Task: estimate the r2SCAN meta-GGA result for the (0001) face of Hf3Si3Ta2 (P63/mcm, #193).
Answer: surface formation energy 2.4 J/m²

Task: estimate the r2SCAN+rVV10 result for Be4PoSe3 (I-42m).
Answer: magnetic moment per atom 0.0 μB/atom